DFT results

1. ferroelectric orthorhombic hafnium(IV) oxide, Ta-Si pair (TaHf–SiHf), charge -2, spin 1/2, about C1 symmetry, nucleus: Hf with 7 O at 2.03 to 2.25 Å, 3.48 Å from the atom with the most spin: PBEsol on HSE06 geometries (remark: hardly checked against measurements for such a metal; the electron may be partly the host's own; the isotropic part lacks core polarization) isotropic ¹⁷⁷Hf hyperfine coupling a 11.0 MHz, axial ¹⁷⁷Hf hyperfine coupling b (A∥ = a + 2b) 0.34 MHz
2. HfSiO4 (I41/amd), B on Si's site next to P on Si's site, charge +1, spin 1/2, about Cs symmetry, nucleus: Hf with 8 O at 2.06 to 2.32 Å, 2.32 Å from the atom with the most spin: HSE (remark: the isotropic part lacks core polarization) isotropic ¹⁷⁷Hf hyperfine coupling a -10.7 MHz, axial ¹⁷⁷Hf hyperfine coupling b (A∥ = a + 2b) -0.69 MHz
3. hafnium zirconate (No. 7), W-Al pair (WHf–AlZr), polar orthorhombic phase, Hf and Zr in alternate (001) planes, charge -3, spin 1, about C1 symmetry, nucleus: Hf with 7 O at 2.07 to 2.22 Å, 3.31 Å from the atom with the most spin: PBEsol on HSE06 geometries (remark: hardly checked against measurements for such a metal; the isotropic part lacks core polarization) isotropic ¹⁷⁷Hf hyperfine coupling a 7.39 MHz, axial ¹⁷⁷Hf hyperfine coupling b (A∥ = a + 2b) 0.51 MHz
4. 2H-aluminium nitride, Li-Hf pair (LiAl–HfAl), charge 0, spin 1/2, about C1 symmetry, nucleus: Hf with 5 N at 1.97 to 2.81 Å, part of the defect, 4.45 Å from the atom with the most spin: r²SCAN on HSE06 geometries (remark: the isotropic part lacks core polarization) isotropic ¹⁷⁷Hf hyperfine coupling a -0.51 MHz, axial ¹⁷⁷Hf hyperfine coupling b (A∥ = a + 2b) 0.53 MHz